Simulation summary

At the MACE-MPA-0 (machine-learned potential) level, a 2D sheet of Mn1 Pt1 S1 Se3 shows a ΔE_mix vs. isostructural 2D MnPtS4 and 2D MnPtSe4 of -4.813 meV atom⁻¹.